Within r²SCAN+rVV10, perovskite YScO3(001) on monoclinic Gd3BiO3(100) is found to have a work of separation of 1.99 J/m², a shortest distance across of 2.16 Å and an interface dipole of -0.31 eV. tetragonal Sr2ZnN2(001) on monoclinic InGa3N4(010) [wurtzite (11-20)] was studied in r²SCAN+rVV10, where its work of separation equals 2.13 J/m², its shortest distance across equals 2.12 Å and its interface dipole equals -4.22 eV. Within r²SCAN+rVV10, the β-gallia-type Ga2O3(010)–Ni(111) interface (remark: this method failed a lab check: a work of adhesion's change between two substrates) is found to have a work of separation of 2.13 J/m², a work of adhesion (at most twice the metal's surface energy) of 2.13 J/m² and a contact angle of 98 degrees. Within r²SCAN+rVV10, rhombohedral Sb(0001) on hexagonal Nb4AlC3(0001) is found to have a work of separation of 1.98 J/m², a shortest distance across of 2.74 Å and a contact potential of -0.45 eV.